DFT results

Task: estimate the TPSS result for a neutral H_{i} center in orthorhombic GaAl5As6 (No. 25) (24-atom simulation cell, with respect to the elemental phases) (remark: doubtful: it includes the strain energy of another functional's geometry).
Answer: formation energy 1.7 eV

Task: estimate the r2SCAN+rVV10+SOC result for a neutral Sn vacancy (site 3 of 3) in Sr2Ag3AlSn4 (P-4m2) (30-atom cell, from the pure elements) (remark: doubtful: it includes the strain energy of another functional's geometry).
Answer: formation energy 1.7 eV

Task: estimate the vdW-DF2 result for a neutral V_{Ag} center (site 2 of 2) in tetragonal Ag3CuI4 (No. 121) (32-atom simulation cell, with respect to the elemental phases).
Answer: formation energy 0.4 eV

Q: What does r2SCAN+SOC give for a neutral N_{C} center in triclinic Zr7C2N5 (No. 2) (28-atom simulation cell, with respect to the elemental phases) (remark: doubtful: it includes the strain energy of another functional's geometry)?
A: The formation energy is -1.6 eV.

Task: estimate the HSE06 result for a neutral V vacancy in TaV2Si6 (C222) (36-atom cell, from the pure elements) (remark: doubtful: it includes the strain energy of another functional's geometry).
Answer: formation energy 3.7 eV

Task: estimate the MACE-MPA-0+D3(BJ) (machine-learned potential) result for a neutral V_{In} center (site 2 of 2) in monoclinic ScIn2GaO6 (No. 8) (30-atom simulation cell, with respect to the elemental phases).
Answer: formation energy 7.9 eV

Task: estimate the PBEsol result for a neutral Fe_{Zr} center in trigonal Zr3FeAl3Si2 (No. 157) (27-atom simulation cell, with respect to the elemental phases).
Answer: formation energy 2.5 eV

Task: estimate the PBEsol result for a neutral V_{Ag} center (site 3 of 3) in tetragonal Ba2Ag4SnGe3 (No. 115) (40-atom simulation cell, with respect to the elemental phases).
Answer: formation energy 0.7 eV

Task: estimate the r2SCAN result for a neutral B_{i} center in orthorhombic Zr6N2O (No. 58) (36-atom simulation cell, with respect to the elemental phases).
Answer: formation energy -0.7 eV

Q: What does HSE06 give for a neutral Sb_{As} center (site 2 of 2) in triclinic Ga3Al4As2Sb5 (No. 1) (28-atom simulation cell, with respect to the elemental phases) (remark: doubtful: it includes the strain energy of another functional's geometry)?
A: The formation energy is 0.5 eV.

Task: estimate the r2SCAN result for a neutral V_{P} center (site 2 of 3) in monoclinic Ga7P3As3Sb (No. 8) (42-atom simulation cell, with respect to the elemental phases).
Answer: formation energy 3.7 eV

Task: estimate the HSE06 result for a neutral P_{Mn} center in tetragonal BaMnRhP2 (No. 119) (25-atom simulation cell, with respect to the elemental phases) (remark: doubtful: it includes the strain energy of another functional's geometry).
Answer: formation energy 0.4 eV

Task: estimate the PET-OMat-S+D3(BJ) (machine-learned potential) result for a neutral Zn-on-P antisite in SrCaZnPAs (Cmc21) (30-atom cell, from the pure elements).
Answer: formation energy 3.4 eV

Task: estimate the PBEsol result for a neutral H_{i} center in rhombohedral Ti2Fe3Sb2 (No. 160) (28-atom simulation cell, with respect to the elemental phases) (remark: doubtful).
Answer: formation energy 0.6 eV

Task: estimate the MACE-MPA-0 (machine-learned potential) result for a neutral Sc_{Co} center in tetragonal ScRh2CoB (No. 123) (30-atom simulation cell, with respect to the elemental phases).
Answer: formation energy 0.0 eV

Q: What does PBEsol give for a neutral Sb_{In} center (site 1 of 3) in monoclinic In5As2Sb3 (No. 12) (30-atom simulation cell, with respect to the elemental phases)?
A: The formation energy is 0.1 eV.